DFT results

Q: What does r2SCAN+rVV10 give for one Ru atom adsorbed on (2×1)-O/W(110) with 1/2 ML O at 3-fold hollow sites?
A: The shortest distance to an W atom at the transition state of the lowest-barrier hop is 2.30 Å, the perpendicular height at the transition state for the most favourable hop, referenced to the clean surface's highest atom is 0.74 Å, the Bader charge at the transition state for the most favourable hop is -0.22 e and the Hirshfeld spin moment (absolute value) of the diffusing adatom at the top of the lowest hopping barrier is 0.99 Bohr magnetons.